DFT results

We ran r²SCAN on Nb$_5$Ir in Cmmm, orthorhombic and found that its volume per atom is 17.2 Å³/atom.
When Mn$_2$Si in P$\bar{6}$2m, hexagonal is calculated with r²SCAN, the volume per atom is 13.0 Å³/atom.
We ran r²SCAN on Zr$_2$Ir$_2$Zn in Immm, orthorhombic and found that its volume per atom is 17.9 Å³/atom.
When ScRhPtIn in I$\bar{4}$m2, tetragonal is calculated with r²SCAN, the volume per atom is 16.8 Å³/atom.